Calculated properties

encounter complex in the gas-phase protolytic reaction of Hf(CH3O)2Cl2 with CH3OH yielding Hf(CH3O)3Cl and HCl, singlet spin state by ωB97M-V//ωB97X-D3(BJ) (remark: not checked against measurements) -> ΔH(298 K) relative to separated reactants -71.7 kJ mol⁻¹
pre-reactive complex in the gas-phase reaction of MoCl5 with SiH3OH to give Mo(OSiH3)Cl4 and HCl, doublet; second reactant: a molecular model of a lone silanol, in its smallest model; surface modeled: silica by ωB97M-V//ωB97X-D3(BJ) (remark: not checked against measurements) -> ΔH(298 K) relative to separated reactants -58.1 kJ mol⁻¹
the product complex of the gas-phase ligand exchange BHBr2 + BH3 → BH2Br + BH2Br, singlet by r2SCAN-D4//ωB97X-D3(BJ) (remark: not checked against measurements) -> ΔH(298 K) relative to separated reactants -117.6 kJ mol⁻¹
product complex of the gas-phase ligand exchange MoO2(acac)2 + Zn(C2H5)2 → MoO2(C2H5)(acac) + Zn(C2H5)(acac), singlet; acac: acetylacetonate by PW6B95-D3(BJ)//ωB97X-D3(BJ) (remark: not checked against measurements) -> ΔH(298 K) relative to separated reactants -106.0 kJ mol⁻¹
encounter complex in the gas-phase protolytic reaction of Ta(NH2)3Br2 with NH3 yielding Ta(NH2)4Br and HBr, singlet spin state by PBE0-D3(BJ)//ωB97X-D3(BJ) (remark: not checked against measurements) -> ΔH(298 K) relative to separated reactants -84.6 kJ mol⁻¹
intermediate of the gas-phase protolysis Ir(hfac)(CO)2 + HI → IrI(CO)2 + Hhfac, singlet, whose only reacting bonds are the old Ir-O and the new Ir-I; Hhfac: hexafluoroacetylacetone (enol), hfac: hexafluoroacetylacetonate by PW6B95-D3(BJ)//ωB97X-D3(BJ) (remark: not checked against measurements) -> ΔH(298 K) relative to separated reactants -61.5 kJ mol⁻¹
reactant complex of the gas-phase protolysis Co(Me-amd)2 + N2H4 → Co(Me-amd)(NH2NH) + HMe-amd, quartet; HMe-amd: N,N'-dimethylacetamidine, Me-amd: N,N'-dimethylacetamidinate by PW6B95-D3(BJ)//ωB97X-D3(BJ) (remark: not checked against measurements) -> ΔH(298 K) relative to separated reactants -49.4 kJ mol⁻¹
initial complex of TaH2Cl3 with BH3 on the gas-phase ligand-exchange pathway to TaH3Cl2 + BH2Cl, singlet spin state by PBE0-D3(BJ)//ωB97X-D3(BJ) (remark: not checked against measurements) -> ΔH(298 K) relative to separated reactants -191.0 kJ mol⁻¹
the reactant complex of the gas-phase ligand exchange Mo(CH2CHCH2)Cp(CO)2 + Al(CH3)2Cl → MoCpCl(CO)2 + Al(CH2CHCH2)(CH3)2, singlet by r2SCAN-D4//ωB97X-D3(BJ) (remark: not checked against measurements) -> ΔH(298 K) relative to separated reactants -74.3 kJ mol⁻¹
encounter complex in the gas-phase protolytic reaction of Mo(OH)3Cl2 with H2O yielding Mo(OH)4Cl and HCl, calculated as a doublet by r2SCAN-D4//ωB97X-D3(BJ) (remark: not checked against measurements) -> ΔH(298 K) relative to separated reactants -55.2 kJ mol⁻¹